LDA predicts that the (010) facet of monoclinic BaScAuS$_3$ (P2$_1$/m, no. 11) (film thickness 3.9 Å) has an EA of 2.94 eV. HSE06+D3(BJ) gives a sheet of PtSSe (P-3m1) (4 layers) (remark: doubtful: this k-mesh is coarse for a metal) an EA of 4.00 eV.